First-principles data

Within HSE06, InPS3Se [P1] is found to have a Debye temperature from elastic constants of 211.2 K.
O6 Pb1 Sr2 Zr1 [C2/m] was studied in r2SCAN, where its Debye temperature from elastic constants equals 441.7 K.
Within PBEsol, C1 Ga2 S1 [P-4m2] is found to have a Debye temperature from elastic constants of 488.1 K.
Ba3 Ge2 Pb2 Zn2 [Cm] was studied in PBEsol, where its Debye temperature from elastic constants equals 210.0 K.
Mo1 Pd1 S4 [P21/c] was studied in r2SCAN, where its Debye temperature from elastic constants equals 435.9 K.
Within r2SCAN, ε-Fe is found to have a Debye temperature from elastic constants of 706.9 K. In the lab, Fe (phase not stated) shows a Debye temperature of 470 K (low temperature limit).
Al3 Cu1 P2 S2 [P-4m2] was studied in PBEsol+U+SOC, where its Debye temperature from elastic constants equals 455.4 K.
B2 Ga1 Lu1 O6 [R-3] was studied in r2SCAN, where its Debye temperature from elastic constants equals 583.9 K.
Cs2 F5 Ni1 [P4/mmm] was studied in PET-OMat-S (machine-learned potential), where its Debye temperature from elastic constants equals 216.7 K.
Sc4 Se3 Sn1 [Cmmm] was studied in HISS, where its Debye temperature from elastic constants equals 375.9 K.
Within HSE06, C1 Ga1 Hf2 [R3m] is found to have a Debye temperature from elastic constants of 403.3 K.
Ag2 Hf1 Rb2 Se4 [C222] (on the lattice of Rb2Ag2HfS4) was studied in r2SCAN, where its Debye temperature from elastic constants equals 183.1 K.
Within PBEsol, Fe1 Ir3 Ta2 [Cmmm] (on the lattice of V2FeIr3) is found to have a Debye temperature from elastic constants of 459.8 K.
Within PBEsol, Mg3 Se3 Te1 Zn1 [Pmm2] is found to have a Debye temperature from elastic constants of 230.2 K.
Within PBEsol, Mg1 Se2 V1 [C2/m] is found to have a Debye temperature from elastic constants of 357.1 K.
Bi1 Ir1 Te1 [Pmn21] was studied in vdW-DF2, where its Debye temperature from elastic constants equals 218.5 K.
Within PBEsol, Pd2 Pt1 Tl1 [P4/mmm] is found to have a Debye temperature from elastic constants of 223.1 K.
GaAl4N2As3 [I-4m2] was studied in HSE06, where its Debye temperature from elastic constants equals 481.4 K.
Al2 Ga3 P2 Sb3 [I-4m2] was studied in PBEsol, where its Debye temperature from elastic constants equals 315.2 K.
Within r2SCAN, Ca2 H1 Sb1 [P4/nmm] is found to have a Debye temperature from elastic constants of 350.0 K.
Ir10 Nb1 Ta1 [C2/m] was studied in HSE06, where its Debye temperature from elastic constants equals 447.5 K.
Within PBEsol, YSb2O4Cl [P4/mmm] is found to have a Debye temperature from elastic constants of 377.5 K.
Within PBEsol, Ru4SiGe [Pmc21] is found to have a Debye temperature from elastic constants of 449.1 K.
Cs4 Na2 P1 Sb1 [P-6m2] was studied in PBEsol, where its Debye temperature from elastic constants equals 132.9 K.